Simulation summary

| Crystal | Space group | Functional | Density of states within about 0.4 eV of the Fermi level [states/eV per atom] | Shear modulus (Hill average) [GPa] | Young's modulus (Hill average) [GPa] | Energy of mixing from BaMg and BaCd in the Pmma structure [meV/atom] | Poisson's ratio (Hill average) | Longitudinal speed of sound in a polycrystal [km/s] |
|---|---|---|---|---|---|---|---|---|
| Ba4CdMg3 | Im-3m | BEEF-vdW | 0.976 | 10.82 | 26.90 | 3.553 | 0.244 | 2.923 |